First-principles data

- gaseous Mg(OAc)⁺, singlet, cation of: (acetato)magnesium: ωB97X-D3(BJ) Mg-O distance (center to ligand) 1.914 Å, O-Mg-O angle 70 degrees
- gaseous Mg(O2CH), name: (formato)magnesium: ωB97X-D3(BJ) Mg-O distance (center to ligand) 2.057 Å, O-Mg-O angle 65 degrees
- gaseous Mg(OEt)⁻, singlet, anion of: ethoxomagnesium: ωB97X-D3(BJ) Mg-O distance 1.866 Å
- gaseous Mg(OAc)2, name: bis(acetato)magnesium: ωB97X-D3(BJ) Mg-O distance (center to ligand) 2.006 Å, smallest O-Mg-O angle 67 degrees, largest O-Mg-O angle 135 degrees